DFT results

amorphous HfO2 surface with 6.7 F atoms per nm², HfCl4 adsorbed on a full inhibitor layer of aniline (bound by aniline → aniline*; 3.3 per nm²), 1.19 nm² cell
functional: r²SCAN+rVV10
remark: not checked against measurements; one patch of a glass that a learned potential made; the slab has a lower form
molecular adsorption energy (negative if bound): -0.55 eV